Calculated properties

Task: estimate the PET-OMat-S+D3(BJ) (machine-learned potential) result for gold at the zinc position in Mg2SnZnO4 in Pmm2 (1/4 substitution).
Answer: substitutional energy 2.08 eV

Task: estimate the r²SCAN result for tungsten at the indium position in zinc-blende indium arsenide (1/16 substitution).
Answer: substitutional energy 3.38 eV

Task: estimate the r²SCAN result for iridium at the cobalt position (next to 6 Co) in TiTa3Co7Cu in P3m1 (1/21 substitution) (remark: doubtful).
Answer: substitutional energy -0.74 eV

Task: estimate the r²SCAN result for Ge substituting for Ga (next to 3 N) in Ga3Al3N2P4 in Pm (1 in 6).
Answer: substitutional energy 1.87 eV

Task: estimate the r2SCAN+D3(BJ) result for bismuth at the tellurium position (next to 3 In) in In3GaTeSe3 in Cm (1/6 substitution).
Answer: substitutional energy 1.45 eV

Task: estimate the r2SCAN+rVV10 result for cobalt at the copper position in LaCu2Sb2Se2O4 in I4/mmm (1/8 substitution).
Answer: substitutional energy -0.08 eV

Task: estimate the r²SCAN result for gold at the ruthenium position (8-fold site) in NbRu2RhAl2 in P4mm (1/8 substitution) (remark: doubtful).
Answer: substitutional energy 0.73 eV

Task: estimate the HSE result for As substituting for Si (next to 4 Ge, 5 Si, 3 Ta and 2 Ti) in Ti2Ta2Ge3Si5 in C2 (1 in 10) (remark: doubtful: it includes the strain energy of another functional's geometry).
Answer: substitutional energy 0.36 eV

Task: estimate the DFT-LDA result for bismuth at the selenium position in a sheet of ZrSeTe (1/12 substitution) (remark: doubtful: it includes the strain energy of another functional's geometry).
Answer: substitutional energy 2.06 eV

Q: What does SOGGA give for gallium at the zinc position in RhPt3Zn4 in P4/mmm (1/16 substitution)?
A: The substitutional energy is -0.47 eV.

Q: What does PET-OMat-S (machine-learned potential) give for silver at the copper position in Pd4Cu in I4/mmm (1/5 substitution)?
A: The substitutional energy is 0.39 eV.

Q: What does GGA-PBEsol give for indium at the tin position (site 2 of 5) in Sn5Ge8Si in Cm (1/15 substitution)?
A: The substitutional energy is 0.32 eV.